Calculated properties

Calculations on a surface O atom (bonded to 3 Zr, and to Hf of the adsorbate; 0.9 Å below the adsorbate-free surface's top heavy atom) beside intact adsorbed HfF4 on monoclinic ZrO2(-111) hydroxylated to 4.5 bridged OH groups/nm² (coverage 0.75 per nm²) with HSE06 ΔSCF on r2SCAN+rVV10 geometries (remark: its lab check passed, but had no case like this; a bond of the surface opens) yield an O 1s BE (vs. E_vac of the adsorbate-free surface, one-point calibration to experiment) of 534.90 eV and an O 1s binding energy shift relative to the substrate peak of 0.26 eV.

With PBEsol ΔSCF on r2SCAN+rVV10 geometries, we obtain for a Cl atom (in C6H18ClInSbSi2; bonded to In; accepting an H bond from O) of the adsorbed product of the step O-InCl2* + Sb(SiMe3)3 → O-InCl(Sb(SiMe3)2)* + SiMe3Cl (earlier: InCl3 monomer binds at O-H and loses Cl as HCl) on α-cristobalite SiO2(101) slab with single (Q3) silanols at a coverage of 4.9 nm⁻² (coverage 0.61 per nm²) (remark: not checked against measurements; the product may have lower forms; less sure, as electrons probably drifted into a level that the hole pulls down) a Cl 2p3/2 XPS chemical shift referenced to the Cl atom bonded to In in the free InCl3 molecule of -1.54 eV.

Calculations on HCOOH* → HCOO* + H* on Cp-precovered Ru(10-15) (1.8 Cp/nm²) (1.69 nm² cell) with harmonic transition-state theory on rev-vdW-DF2 (remark: this method missed its lab check on clean surfaces' barriers; any barrier to entering the layer is left out) yield a log10 of the reactive sticking probability at 300 °C, assuming no blocking by the layer of 0.0.

Calculations on the reaction C2H5* + O* → CH3CH* + OH* on Rh(100) with harmonic transition-state theory on optB88-vdW//rev-vdW-DF2 (remark: the same calculation in rev-vdW-DF2 missed its lab check on barriers) yield a log10 of the forward rate constant in s⁻¹ at 200 °C, per site at unit coverages of 4.0, a log10 of the forward rate constant in s⁻¹ at 300 °C, per site at unit coverages of 5.4, a log10 of the forward rate constant in s⁻¹ at 400 °C, per site at unit coverages of 6.4 and a base-10 logarithm of the per-site reverse rate constant in s⁻¹ at 300 °C and unit coverages of 3.3.

Calculations on Zn on Al's site at the P core of the 30° Shockley partial in AlP (space group F-43m) (Burgers vector 1/6⟨112⟩, line along ⟨110⟩, glide plane (111), core structure: glide set, with its core atoms paired along the line, one defect per 15.5 Å of line) with dielectric-dependent r2SCAN hybrid on r2SCAN geometries (remark: the same calculation in r2SCAN missed its lab check in Si; includes the potential of a charged line, which depends on the cell) yield a binding energy to the dislocation in charge state -1 (positive = attractive) of 0.45 eV.

Calculations on an individual Al adatom at the Pd(111) B-step with triangular microfacets with r2SCAN+rVV10 (remark: the adatom is metastable, as it's lower once it enters or rearranges the surface; the slab's magnetism may be an artefact) yield a total-energy difference, adatom at the base of the step minus adatom on the terrace of -1.013 eV.

Calculations on an O atom (bonded to 1 In, 1 Ga and 1 Zn; 3.68 Å from the defect) at interstitial H (charge -1; as a hydroxyl; nearest metals Ga at 2.6 Å, Ga at 2.6 Å, Ga at 2.8 Å, Ga at 3.4 Å and Zn at 3.4 Å) in non-crystalline In–Ga–Zn oxide with [In]:[Ga]:[Zn] = 2:3:1 with LAK on r2SCAN geometries (remark: such values missed their lab check; a learned potential made the glass; it may ionize in a larger cell; metals trap two of the electrons, and in HSE06 such forms are almost never as stable as charge +1) yield a ¹⁷O quadrupole coupling C_Q (eQV_zz/h) of 4.11 MHz.

With r2SCAN ΔSCF on r2SCAN+rVV10 geometries, we obtain for a C atom (bonded to 3 H and N; one of 6 alike) of intact adsorbed HfCp(NMe2)3 on adsorbate-free Cu(111) (coverage 0.67 per nm²) (remark: not checked against measurements) a chemical shift ΔE_b of the C 1s core level, vacuum-referenced by adding the adsorbate-free surface's work function, relative to C bound to 3 H and N in an isolated HfCp(NMe2)3 molecule of -0.27 eV.

Calculations on the band of the symmetric Si-H stretch of SiH2 bonded to two Ge (one mode per cell) at the reacting site before the step SiH2* → SiH* + H* (bridging neighbouring atoms of two dimers in one row (Ge and Ge)) on (2×1)-reconstructed Si(001) with all other surface sites left bare (2.4 nm² cell) with r2SCAN+rVV10 yield a ν̃_harm of 2159 cm⁻¹, an anharmonic vibrational frequency in the Morse approximation of 2079 cm⁻¹ and a ν̃_harm with H replaced by ²H of 1544 cm⁻¹.

With r2SCAN, we obtain for an O atom (neighbours Ga at 1.83 Å (which has 5 O), Ga at 1.99 Å (6 O), In at 2.14 Å (5 O), In at 2.36 Å (5 O); 2.85 Å from the defect) at an O vacancy (charge 0; the missing O was bonded to 4 In; nearest metals In at 1.7 Å, In at 2.3 Å, In at 2.6 Å, In at 2.7 Å and Ga at 2.9 Å) in amorphous InGaO_x (In/Ga = 3/1) (remark: such values missed their lab check; a learned potential made the glass; it may ionize in a larger cell) a ¹⁷O quadrupole coupling C_Q (eQV_zz/h) of 2.96 MHz and an asymmetry parameter of the nuclear quadrupole interaction of 0.29.

With G0W0@ωB97X-D3(BJ)//ωB97X-D3(BJ), we obtain for gaseous LuH3 (name: lutetium trihydride) (remark: not checked against measurements) a binding energy of the occupied level numbered 1 from the HOMO, degenerate sets counted once of 9.8 eV, a binding energy of the occupied level numbered 2 from the HOMO, degenerate sets counted once of 11.3 eV, a binding energy of the occupied level numbered 3 from the HOMO, degenerate sets counted once of 17.0 eV, a binding energy of the occupied level numbered 4 from the HOMO, degenerate sets counted once of 17.2 eV, a binding energy of the occupied level numbered 5 from the HOMO, degenerate sets counted once of 36.7 eV and a binding energy of the occupied level numbered 6 from the HOMO, degenerate sets counted once of 37.6 eV.

Calculations on interstitial As in zinc-blende ZnS (space group F-43m) with HSE06 (remark: a lower state may be missing; a charge may not be stable; the host's gap may be too narrow; the guest may have taken a host atom's site; this method missed its lab check) yield an E(2+/3+) - E_VBM of 0.65 eV, an E_CBM - E(2+/3+) of 2.73 eV, an E(+/2+) - E_VBM of 0.65 eV and an E_CBM - E(+/2+) of 2.73 eV.

With r2SCAN, we obtain for rutile GeO2 (P42/mnm) doped with Zr on 6.25% of the Ge sites (2.2×10²¹ cm⁻³) (periodic array of neutral dopants, at the undoped r2SCAN lattice, no spin-orbit coupling) (remark: not checked against measurements) a lowest Zr d-level centroid in the CB, E − E_VBM of 4.41 eV, a bottom of the lowest Zr d level in the conduction band, above the valence band edge of 4.28 eV, a maximum energy of the lowest Zr d-derived band within the conduction band above E_VBM of 4.61 eV, a filling fraction of the lowest-lying Zr d state in the conduction band of 0.0 % and a PDOS weight on Zr of the lowest Zr-d conduction-band level of 62 %.

Calculations on C on O's site next to Ga on Al's site in alpha-Al2O3 (space group R-3c) (charge 0, spin 1, about C1 symmetry, nucleus: O with 4 Al at 1.86 to 2.06 Å, 2.6 Å from the atom with the most spin) with r2SCAN on HSE06 geometries yield a ¹⁷O nuclear quadrupole coupling e²Qq/h of 2.41 MHz and an atomic spin population (Voronoi partitioning) of 0.064 electrons.

With r2SCAN, we obtain for an In atom (bonded to 6 O; 2.54 Å from the defect) at interstitial H (charge -1; as a hydroxyl; nearest metals Zn at 2.4 Å, In at 2.5 Å, Zn at 2.8 Å, Zn at 2.8 Å and Zn at 2.9 Å) in amorphous InZnO_x (In/Zn = 2/1) (remark: not checked against measurements; a learned potential made the glass; it may ionize in a larger cell; metals trap two of the electrons, and in HSE06 such forms are almost never as stable as charge +1; includes a lasting rearrangement of the glass; without the cell's charged background, about 0.2 eV higher per unit of positive charge; with the core hole its sign may differ) an initial-state In 1s core-level shift (CLS) from the mean In binding energy in the defect-free film of 0.04 eV and an initial-state In 1s core-level binding energy shift relative to the same atom in the defect-free structure of -0.18 eV.

With PBEsol, we obtain for N on O's site in monoclinic HfO2 (space group P21/c) (threefold O site, charge +4, 1 unpaired electron, N relaxed off the site, like an interstitial beside a vacancy) a distance r(N–O) to the 4th nearest O (counting atoms neighbouring N or its site before relaxation) of 2.79 Å, a N–O stretching force constant for the 4th nearest O among the neighbors of N and of its initial site of 1.0 eV/Å², a distance r(N–O) to the 5th nearest O (counting atoms neighbouring N or its site before relaxation) of 2.83 Å and a N–O stretching force constant for the 5th nearest O among the neighbors of N and of its initial site of 0.2 eV/Å².